Computed values

* gaseous Co(C2Me2)(CO)(NO), name: (2-butyne)(carbonyl)(nitrosyl)cobalt: ωB97M-V//ωB97X-D3(BJ) (remark: spin-contaminated) Co 3d share of the extra electron's orbital in the relaxed anion 47 %, N 2p share of the extra electron's orbital in the relaxed anion 27 %, O 2p share of the extra electron's orbital in the relaxed anion 13 %, C 2p share of the extra electron's orbital in the relaxed anion 6 %, root-mean-square radius of the extra electron's orbital in the relaxed anion 1.6 Å